## Zn₀.₅₆₂₅Cd₀.₀₆₂₅Mg₀.₃₇₅S₀.₁₂₅Te₀.₈₇₅/In₀.₁₂₅Al₀.₆₈₇₅Ga₀.₁₈₇₅Sb heterojunction on a (110) GaSb substrate
HSE06 + spin-orbit coupling results
remark: this method failed a lab check: barrier for electrons
electron barrier from the first layer into the second: 0.083 eV

## NiSi₂(111)/Si(111) interface (type B) with Pd substituted for Ni, 1.95×10¹⁴ per cm²
r²SCAN results
remark: another sort of site lies lower; an idealized interface; this method failed its lab check
segregation energy (from the interior of NiSi2): -0.32 eV
shift of the electron barrier (doped less clean): -0.04 eV